DFT results

Rh2MnAl (Fm-3m), (100) surface, ending in 2 Rh over MnAl by DFT-r2SCAN -> work function 4.14 eV
hexagonal SnZnCa(0001) surface (P63/mmc), outermost layer Ca, subsurface ZnSn by DFT-r2SCAN -> work function 2.82 eV
inverse Heusler CoFe2Ge(111) surface, outermost layer half a plane of Fe, subsurface Ge by DFT-r2SCAN -> work function 4.25 eV
tetragonal Sn2Ni4Ca(110) surface (I4/mcm), outermost layer 2 Ca, subsurface Sn by DFT-r2SCAN -> work function 2.60 eV
hexagonal V2CAs(10-11) surface (P63/mmc), outermost layer V, subsurface C by DFT-r2SCAN -> work function 3.51 eV
tetragonal Al8Fe4Gd(101) surface (I4/mmm), outermost layer Al, subsurface GdFe2Al2 by DFT-r2SCAN -> work function 4.03 eV
orthorhombic Sc5SbS4(011) surface (Immm), outermost layer half a plane of Sc, subsurface S, Sc, S and Sc by DFT-r2SCAN -> work function 2.28 eV
Ruddlesden–Popper Ru2Sr3O7(101) surface (I4/mmm), outermost layer Sr, subsurface O, Sr and O by DFT-r2SCAN -> work function 1.99 eV
lacunar spinel Ti4GaS8(111) surface, outermost layer Ga, subsurface 4 S by DFT-r2SCAN -> work function 5.36 eV
Zr2TiC3 (P-3m1), (10-11) surface, ending in C over Ti by DFT-r2SCAN -> work function 4.79 eV
IrO2 (P42/mnm), (101) surface, ending in O over Ir by DFT-r2SCAN -> work function 5.33 eV
Ti2W5 (R-3m), (0001) surface, ending in W over W by DFT-r2SCAN -> work function 4.19 eV
antiperovskite Mn3SnN (Pm-3m), (100) surface, ending in Mn2N over MnSn by DFT-r2SCAN -> work function 3.45 eV
Y3Ir2PdIn2Sn (Amm2), (010) surface, ending in YPdSn over In by DFT-r2SCAN -> work function 3.85 eV
Yb2MgS4 (Fd-3m), (111) surface, ending in half a plane of Yb over Mg by DFT-r2SCAN -> work function 4.92 eV
TiNb5Ir2 (P-4m2), (110) surface, ending in TiNb over 2 Nb by DFT-r2SCAN -> work function 3.88 eV
LaRh2Ge2 (I4/mmm), (103) surface, ending in Rh over Ge by DFT-r2SCAN -> work function 3.93 eV
monoclinic WN(100) surface (Cm), outermost layer N, subsurface W by DFT-r2SCAN -> work function 4.75 eV [experiment: WN (phase not stated): work function = 5 eV]
cubic MoTi3N4(310) surface (Pm-3m), outermost layer Ti2N2, subsurface TiMoN2 by DFT-r2SCAN -> work function 2.92 eV
monoclinic Sn3Zn3Cu6Se4S8(20-1) surface (Cm), outermost layer Cu4Se3S (out of Cu6Se4S2), subsurface Zn3Sn3S6 by DFT-r2SCAN -> work function 5.53 eV
cubic Sn13Ru4La3(100) surface (Pm-3n), outermost layer 2 Sn, subsurface 2 Sn and LaRu4 by DFT-r2SCAN -> work function 4.26 eV
orthorhombic Cd2PdLa(100) surface (Cmcm), outermost layer Cd2PdLa, subsurface Cd2PdLa by DFT-r2SCAN -> work function 3.40 eV
hexagonal SnCdEu(0001) surface (P63mc), outermost layer Cd, subsurface Sn by DFT-r2SCAN -> work function 4.16 eV
tetragonal AlGa4Au3La2(001) surface (P-4m2), outermost layer Au, subsurface 2 Ga by DFT-r2SCAN -> work function 4.71 eV